subsurface O interstitial in Si-terminated RhSi(011) with the MnP structure, axis convention b < a < c, 10.1 O atoms per nm² (8 per cell), most weakly bound atom in the most stable subsurface site at 2.15–4.3 Å, other atoms of the layer left on the surface / rev-vdW-DF2 (remark: the layer reconstructs the surface, and other reconstructions may be lower; a whole plane shifted sideways, so it may depend on the slab's size) / vibrational frequency of O in the fixed host (lowest of three modes): 254 cm⁻¹ / vibrational frequency of O in the fixed host (middle of three modes): 558 cm⁻¹ / vibrational frequency of O in the fixed host (highest of three modes): 576 cm⁻¹